Computed values

compound, case, theory, result
intermediate in the aqueous oxidation of the Si-Si bond of SiF3-SiH(SiH3)2 (a cluster model of silicon) by peracetic acid, "3 further explicit waters, etchant at 1 mol/L, multistep oxidation; at this point: adduct", B3LYP-D4/C-PCM, Si-Si bond distance (bond to the leaving group) 2.360 Å; interatomic distance between Si and O in the new bond 1.810 Å; angle subtended at the central atom by the added group and the leaving group 85 deg
first intermediate in the aqueous oxidation of the Si-Si bond of Si(OH)3-Si(GeH3)3 (a cluster model of SiGe) by peracetic acid, "3 further explicit waters, etchant at 1 mol/L, multistep oxidation; at this point: adduct", B3LYP-D4/C-PCM, Si-Si bond distance (bond to the leaving group) 2.377 Å
"TS2 of Si–Si bond oxidation by H2SO5(aq), SiH(SiH3)(OH)–SiH3 silicon model cluster", "3 further explicit waters, etchant at 1 mol/L, its parts already together, multistep oxidation; at this point: 2 Si-O bonds form, Si-Si breaks, O-O breaks and H transfer", B3LYP-D4/C-PCM, Si-Si bond distance (bond to the leaving group) 2.448 Å; magnitude of the imaginary vibrational frequency 503 cm^-1; length of the forming Si–O bond 2.866 Å; angle between the forming bond and the leaving-group bond 105 deg
"third transition state in the aqueous oxidation of the Si-Si bond of Si(OH)F-Si on an edge of a ten-atom cage cut from silicon and capped with H, as on a (100) face (a cluster model of silicon) by peracetic acid with HF", "3 further explicit waters, etchant at 1 mol/L, its parts already together, multistep oxidation; at this point: Si-O forms, Si-Si breaks, O-O breaks and 4 H transfers", B3LYP-D4/C-PCM, Si-Si bond distance (bond to the leaving group) 2.453 Å; magnitude of the imaginary vibrational frequency 449 cm^-1
third transition state in the aqueous cleavage of the Si-Si bond of SiH(OSiH3)2-SiH3 (a cluster model of silicon's native oxide) by water (helped by NH3), "3 further explicit waters, etchant at 1 mol/L, associative path; at this point: H transfer", B3LYP-D4/C-PCM, Si-Si bond distance (bond to the leaving group) 4.091 Å; magnitude of the imaginary vibrational frequency 727 cm^-1
"the fifth transition state in the aqueous cleavage of the Si-Si bond of SiF2-Si on an edge of a ten-atom cage cut from silicon and capped with H, as on a (100) face (a cluster model of silicon) by NH2O⁻", "3 further explicit waters, etchant at 1 mol/L, associative path; at this point: H transfer", B3LYP-D4/C-PCM, Si-Si bond distance (bond to the leaving group) 4.532 Å; magnitude of the imaginary vibrational frequency 1131 cm^-1